Calculated properties

amorphous SiO2 with 4.1 OH per nm², reaction O-[C4H12NSi]* + Hf(NMe2)4 → O-Hf(NMe2)3* + [C4H12NSi]NMe2 (Hf(NMe2)4 = tetrakis(dimethylamido)hafnium) at a full inhibitor layer of bis(dimethylamino)dimethylsilane (bound by SiMe2(NMe2)2 + H* → SiC4H12N* + C2H7N; 2.1 per nm²), 1.45 nm² cell / r²SCAN+rVV10 (remark: not checked against measurements; one patch of a glass that a learned potential made; the slab has a lower form) / transition-state level, with the zero of energy at the separated reactants: 1.16 eV / ΔE‡ (from the adsorbed state): 1.88 eV / reaction energy to the adsorbed products, relative to the separated reactants: -0.10 eV / ΔE, separated reactants → separated products: -0.35 eV